First-principles data

compound; case; method; remark; thermodynamic threshold energy at 0 K [eV]
gas-phase dissociative electron attachment e⁻ + tBuBr → CH3CBrCH3 + CH3⁻; parent molecule: tert-butyl bromide; CCSD(T)//ωB97X-D3(BJ); not checked against measurements; 3.69
dissociative attachment of a free electron to AsOCl₃ (gas phase, products AsCl₃⁻ and O); -; ωB97M-V//ωB97X-D3(BJ); not checked against measurements; 1.09
dipolar dissociation (DD) channel e⁻ + SbHCl₂ → H⁻ + [SbCl₂]⁺ + e⁻ (gas phase); -; PBE0-D3(BJ)//ωB97X-D3(BJ); not checked against measurements; 10.24
gas-phase dissociative electron attachment e⁻ + SiHMe(OEt) → SiH(OEt)⁻ + CH3; -; ωB97M-V//ωB97X-D3(BJ); not checked against measurements; 1.86
the gas-phase dissociative ionization e⁻ + NbFCl4 → NbCl4 + F⁺ + 2 e⁻; -; B2GP-PLYP-D3(BJ)//ωB97X-D3(BJ); not checked against measurements; 21.95
dissociative ionization of gaseous FeCl₂(CO) by electron impact to give FeCl₂ + CO⁺ + 2 e⁻; -; ωB97M-V//ωB97X-D3(BJ); not checked against measurements; 14.69
gas-phase dissociative ionization e⁻ + HfCl(OEt) → HfCl + OEt⁺ (rearranged) + 2 e⁻; -; PBE0-D3(BJ)//ωB97X-D3(BJ); "not checked against measurements; the spin-orbit correction may lower a closed shell slightly too much"; 11.56
Ga(NH₃) + H⁺ + 2e⁻ channel in the electron ionization of gas-phase GaH(NH₃); -; r²SCAN-D4//ωB97X-D3(BJ); not checked against measurements; 16.38
the gas-phase ion-pair formation e⁻ + Ru(CO)3 → Ru(CO)2⁻ + CO⁺ + e⁻; -; PBE0-D3(BJ)//ωB97X-D3(BJ); not checked against measurements; 14.39
dipolar dissociation (DD) channel e⁻ + HOF → F⁻ + [OH]⁺ + e⁻ (gas phase); -; B2GP-PLYP-D3(BJ)//ωB97X-D3(BJ); not checked against measurements; 11.43
dipolar dissociation (DD) channel e⁻ + GeHFCl₂ → F⁻ + [GeHCl₂]⁺ + e⁻ (gas phase); -; CCSD(T)//ωB97X-D3(BJ); not checked against measurements; 10.18
gas-phase ion-pair formation e⁻ + Si(OH)2(OEt)2 → Si(OH)2(OEt)⁺ + OEt⁻ + e⁻; -; ωB97M-V//ωB97X-D3(BJ); not checked against measurements; 10.01
dissociative attachment of a free electron to W(O)H₂ (gas phase, products W(O)H⁻ and H); -; r²SCAN-D4//ωB97X-D3(BJ); not checked against measurements; 2.01
gas-phase dissociative ionization e⁻ + ZrCp(NH2) → Zr(NH2) + Cp⁺ + 2 e⁻; -; PBE0-D3(BJ)//ωB97X-D3(BJ); "not checked against measurements; a ground state's spin is unsure"; 12.90
dissociative attachment of a free electron to SnOI (gas phase, products SnO⁻ and I); -; CCSD(T)//ωB97X-D3(BJ); not checked against measurements; -0.10
the gas-phase dissociative ionization e⁻ + SiMe(NMe2)3 → Si(NMe2)3 + CH3⁺ + 2 e⁻; -; ωB97M-V//ωB97X-D3(BJ); not checked against measurements; 13.78
gas-phase ion-pair formation e⁻ + TiPhCl3 → TiPhCl2⁺ (rearranged) + Cl⁻ + e⁻; -; r²SCAN-D4//ωB97X-D3(BJ); not checked against measurements; 8.11
gas-phase dissociative ionization e⁻ + GeCl2(SMe2) → GeCl2 + Me2S⁺ + 2 e⁻; -; PBE0-D3(BJ)//ωB97X-D3(BJ); not checked against measurements; 9.33
dissociative electron capture by gaseous SeCl(NCO) to give Se(NCO) + Cl⁻; -; B2GP-PLYP-D3(BJ)//ωB97X-D3(BJ); not checked against measurements; -1.10
gas-phase dissociative ionization e⁻ + SiH3Et → SiH2Et⁺ + H + 2 e⁻; -; r²SCAN-D4//ωB97X-D3(BJ); not checked against measurements; 10.90
gas-phase dissociative electron attachment e⁻ + SnCl2(OMe2) → SnCl(OMe2)⁻ (as loosely held pieces) + Cl; -; B2GP-PLYP-D3(BJ)//ωB97X-D3(BJ); not checked against measurements; 3.15
gas-phase dissociative ionization e⁻ + RuEt(CO)2 → RuEt(CO) + CO⁺ + 2 e⁻; -; B2GP-PLYP-D3(BJ)//ωB97X-D3(BJ); not checked against measurements; 15.99
the gas-phase dissociative electron attachment e⁻ + SbOBr → SbO⁻ + Br; -; PBE0-D3(BJ)//ωB97X-D3(BJ); not checked against measurements; 1.31
the gas-phase ion-pair formation e⁻ + SiF(OMe) → Si(OMe)⁺ + F⁻ + e⁻; -; B2GP-PLYP-D3(BJ)//ωB97X-D3(BJ); not checked against measurements; 9.25